| Formula | Case | Theory | Remark | H-C distance at the transition state (a bond that the reaction forms) [Å] | In-O distance at the transition state (a bond that the reaction forms) [Å] | O-H distance at the transition state (a bond that the reaction breaks) [Å] | In-C distance at the transition state (a bond that the reaction breaks) [Å] | Lower bound on the transition state's imaginary frequency [cm-1] | Zero-point correction to the transition-state energy (relative to the separated reactants) [eV] |
|---|---|---|---|---|---|---|---|---|---|
| amorphous SiO2 with 4.1 OH per nm² | reaction O-H* + InMe3 → O-InMe2* + CH4 (InMe3 = trimethylindium), 1.45 nm² cell | r2SCAN+rVV10 | one patch of a glass that a learned potential made; the slab has a lower form | 1.48 | 3.19 | 1.18 | 2.36 | 867 | -0.05 |